Q: What does r2SCAN+rVV10 shifted to the HSE06 gap give for Ce2Rb3S6U in C2/m, #12?
A: The n (λ = 589 nm, E at 34° to b) is 1.94, the n(589 nm) at 33° from the a axis is 2.07 and the refractive index (589 nm, nearly ⊥ ab plane) is 2.12.

Task: estimate the r2SCAN shifted to the HSE06 gap with spin–orbit coupling result for NaPb2BiBr8 in P2/m.
Answer: refractive index for 589 nm light polarised parallel to the b-axis 2.44, n(589 nm) at 36° from the a axis 2.48 and principal index of refraction at λ = 589 nm with vibration direction 37° from c 2.53

Q: What does r2SCAN shifted to the HSE06 gap give for AmLa3O7 in Cmcm, #63?
A: The refractive index along the a axis at 589 nm is 2.20, the refractive index for 589 nm light polarised parallel to the b-axis is 2.16 and the c-axis refractive index at 589 nm is 2.17.

Task: estimate the r2SCAN shifted to the HSE06 gap result for Be2P2Ra in I4/mmm, #139.
Answer: ordinary-ray index of refraction at a wavelength of 589 nm 3.10 and c-axis refractive index at 589 nm 3.33

Q: What does r2SCAN+rVV10 shifted to the HSE06 gap give for Br6INp in C2/m, #12?
A: The index of refraction at 589 nm approximately perpendicular to the bc-plane is 2.02, the refractive index for 589 nm light polarised parallel to the b-axis is 2.45 and the principal index of refraction at λ = 589 nm with vibration direction 3° from c is 2.93.

Task: estimate the r2SCAN shifted to the HSE06 gap result for barium zinc diphosphate in P-1, #2.
Answer: n (λ = 589 nm, E at 16° to b) 1.67, principal index of refraction at λ = 589 nm with vibration direction 37° from c 1.68 and n(589 nm) at 47° from the a axis 1.69

Q: What does r2SCAN+rVV10 shifted to the HSE06 gap give for C10H8Cl2N2OSV in P-1?
A: The n(589 nm) at 42° from the a axis is 1.76, the principal index of refraction at λ = 589 nm with vibration direction 23° from c is 1.89 and the n (λ = 589 nm, E at 19° to b) is 1.92.

Q: What does r2SCAN+rVV10 shifted to the HSE06 gap give for KHC4O4F2 in Pbcm?
A: The refractive index along the a axis at 589 nm is 1.56, the refractive index for 589 nm light polarised parallel to the b-axis is 1.51 and the c-axis refractive index at 589 nm is 1.94.

Task: estimate the r2SCAN+U shifted to the HSE06 gap result for CrHLiO5P in P-1, #2.
Answer: n (λ = 589 nm, E at 38° to b) 1.76, principal index of refraction at λ = 589 nm with vibration direction 8° from c 1.76 and n(589 nm) at 49° from the a axis 1.78

Task: estimate the r2SCAN shifted to the HSE06 gap result for ordered Rb0.5Li0.5YO2 in Cmcm, #63.
Answer: refractive index along the a axis at 589 nm 1.88, refractive index for 589 nm light polarised parallel to the b-axis 1.85 and c-axis refractive index at 589 nm 1.86

Task: estimate the r2SCAN+rVV10 shifted to the HSE06 gap result for C5H4NBr3 in C2/m, #12.
Answer: refractive index for 589 nm light polarised parallel to the b-axis 1.66, principal index of refraction at λ = 589 nm with vibration direction 39° from c 1.94 and n(589 nm) at 35° from the a axis 2.12

Q: What does r2SCAN+U shifted to the HSE06 gap give for CaO7P2V in P-1, #2?
A: The n(589 nm) at 17° from the a axis is 1.70, the refractive index (589 nm, nearly ⊥ ab plane) is 1.71 and the n (λ = 589 nm, E at 8° to b) is 1.72.

Q: What does r2SCAN shifted to the HSE06 gap give for Al2Sn(BO3)2F2 in I41/amd?
A: The ordinary-ray index of refraction at a wavelength of 589 nm is 1.62 and the c-axis refractive index at 589 nm is 1.61.

Q: What does r2SCAN shifted to the HSE06 gap give for Al2As3Na2 in P2_1/c, #14?
A: The refractive index (589 nm, nearly ⊥ ab plane) is 3.04, the n(589 nm) at 6° from the a axis is 3.19 and the refractive index for 589 nm light polarised parallel to the b-axis is 3.32.

Task: estimate the r2SCAN+rVV10 shifted to the HSE06 gap result for Br6Li2Pd in P-31m, #162.
Answer: ordinary-ray index of refraction at a wavelength of 589 nm 3.23 and c-axis refractive index at 589 nm 2.85

Task: estimate the r2SCAN shifted to the HSE06 gap result for Ca3N6Tm2U in C2/m, #12.
Answer: refractive index at 589 nm normal to the ab plane 2.58, refractive index for 589 nm light polarised parallel to the b-axis 2.73 and refractive index along the a axis at 589 nm 2.73